Calculated properties

r2SCAN shifted to the HSE06 gap run on HgBa₂TeO₆ (C2/m, no. 12) finished: refractive index for 589 nm light polarised parallel to the b-axis = 2.16, refractive index along c* at a wavelength of 589 nm = 2.18, a-axis refractive index at 589 nm = 2.24
r2SCAN+rVV10 run on Cs2Au2ZrTe4 (C222) finished: Vzz at the Cs nucleus = -3.77 ×10²¹ V/m², asymmetry parameter of the electric field gradient at Cs = 0.09, abs(CQ) for Cs = 0.312 MHz, Cs NQR frequency ν_NQR (highest line) = 0.067 MHz, Vzz at the Zr nucleus = 1.17 ×10²¹ V/m², asymmetry parameter of the electric field gradient at Zr = 0.09
r²SCAN run on sodium neptunium fluoride NaNpF₆ (Fm3̄m, no. 225) finished: electron density-of-states effective mass = 43 m0, effective density of states for electrons at T = 300 K = 7.1e+21 per cm³, energy separation to the next conduction band of the same spin = 0.00 eV, separation between Ec↑ and Ec↓ = 0.48 eV, valence-band density-of-states effective mass = 18 m0, effective DOS Nv (T = 300 K) = 1.9e+21 per cm³
r2SCAN+rVV10 run on bismuth tin telluride BiSn₃Te₄ (R3̄m, no. 166) finished: electronic DOS at the Fermi energy = 0.53 per eV per atom
r²SCAN run on hafnium nickel silicide Hf₄Ni₄Si₇ (I4/mmm, no. 139) finished: imaginary part of the dielectric constant due to interband transitions at 0.5 eV = 58, imaginary part of the dielectric constant due to interband transitions at 0.75 eV = 43, imaginary part of the dielectric constant due to interband transitions at 1 eV = 34, imaginary part of the dielectric constant due to interband transitions at 1.25 eV = 25, imaginary part of the dielectric constant due to interband transitions at 1.5 eV = 23, imaginary part of the dielectric constant due to interband transitions at 2 eV = 18
r²SCAN run on LiCm₂HO₃ (Immm, no. 71) finished: Vzz at the Li nucleus = -0.30 ×10²¹ V/m², asymmetry parameter of the electric field gradient at Li = 0.30, abs(CQ) for Li = 0.288 MHz, Li NQR frequency ν_NQR (highest line) = 0.146 MHz, Vzz at the H nucleus = 0.27 ×10²¹ V/m², asymmetry parameter of the electric field gradient at H = 0.15
r2SCAN+rVV10 run on Pd2SeBr2 (I41/amd) finished: cell volume per atom = 33.0 A^3/atom
r²SCAN run on SrMg2Al (Cmcm) finished: second-order elastic constant C11 = 71.5 GPa, second-order elastic constant C12 = 22.6 GPa, second-order elastic constant C13 = 29.7 GPa, second-order elastic constant C22 = 63.3 GPa, second-order elastic constant C23 = 8.2 GPa, second-order elastic constant C33 = 52.4 GPa
r²SCAN run on Sr6ZnOs2O12 (C2/m) finished: Vzz at the Zn nucleus = -5.28 ×10²¹ V/m², asymmetry parameter of the electric field gradient at Zn = 0.06, abs(CQ) for Zn = 15.6 MHz, Zn NQR frequency ν_NQR (highest line) = 4.67 MHz
r²SCAN run on intermetallic LaPd₄Pt (Cmmm, no. 65) finished: density of states at the Fermi level with spin-orbit coupling = 0.76 per eV per atom
r2SCAN+rVV10 run on LiSb₂F₇ (Pnma, no. 62) finished: average partial charge on lithium by Bader partitioning = 0.92 e, average partial charge on antimony by Bader partitioning = 2.25 e, average partial charge on fluorine by Bader partitioning = -0.78 e
r²SCAN run on zinc cyanamide (ZnCN₂) (I4̄2d, no. 122) finished: electron density-of-states effective mass = 0.77 m0, effective density of states for electrons at T = 300 K = 1.7e+19 per cm³, ΔE to next CB = 0.83 eV, effective mass of holes = 2.2 m0, valence-band density-of-states effective mass = 8.6 m0, effective DOS Nv (T = 300 K) = 6.3e+20 per cm³
r²SCAN run on Nb7V (I4/mmm) finished: d ln μ/d ln V of the magnetic moment μ = 3.91, bulk modulus = 162 GPa
r²SCAN run on PdV2S4 (P-1) finished: largest local spin moment inside an integration sphere = 1.51 Bohr magnetons
r2SCAN+U run on VLiPO₄ (Cmcm, no. 63) finished: net magnetic moment μ = 0.00 μ_B/atom
r²SCAN run on intermetallic Y₅Pd₂In (I4/mcm, no. 140) finished: net magnetic moment μ = 0.09 μ_B/atom